DFT results

Crystal & Space group & Case & Theory & Volume [Å3/atom] \\
\hline
chalcopyrite CuGaTe2 & I-42d & -1.5% uniaxial strain along [110] & r²SCAN+SOC & 27.2 \\
beta-Nb$_2$N & - & - & HSE06 & 13.2 \\
La2 S1 Te2 & R$\bar{3}$m & - & rVV10 & 35.8 \\
hexagonal Co$_3$N & - & -0.75% uniaxial strain parallel to [0001] & r2SCAN & 9.5 \\
B2 N1 P1 & P3m1 & (10$\bar{1}$0) biaxial strain, ε = +3% & r2SCAN & 9.2 \\
Hf2SnN MAX phase & P63/mmc & - & LDA & 15.9 \\
Ba4 O8 Sr2 Zr1 & I4/mmm & - & SevenNet-0 (machine-learned potential) & 20.3 \\
Mg2 N4 Si1 Sn1 & I$\bar{4}$2m & 15 GPa & PET-OMAD-S (machine-learned potential) & 11.2 \\
Hf1 S1 Se1 & P3m1 & 2 GPa & optB88-vdW & 22.5 \\
As2 Ba1 O11 Ta2 & R$\bar{3}$m & (11$\bar{2}$0) biaxial strain, ε = -1.2% & PET-MAD-S 1.6 (machine-learned potential) & 15.3 \\
Be1 Hg4 S1 Se4 & R3m & - & r²SCAN+SOC & 26.0 \\
Cu1 Ta1 Ti1 & P4/nmm & - & vdW-DF2 & 16.6 \\